BaCu<sub>2</sub>As<sub>2</sub> (barium copper arsenide) [P4/nmm] | r²SCAN | Fermi-level DOS projected onto Ba 5d orbitals (per eV per Ba atom): 0.16 | Fermi-level DOS projected onto Cu 3d orbitals (per eV per Cu atom): 0.21 | Fermi-level DOS projected onto As 4s orbitals (per eV per As atom): 0.025 | Fermi-level DOS projected onto As 4p orbitals (per eV per As atom): 0.51